## Bi3SbS2Te3Se in Cm
rev-vdW-DF2 results
mixing energy relative to Bi3SbS2Te4 and Bi3SbS2Se4 in the Cm structure: 7.931 meV/atom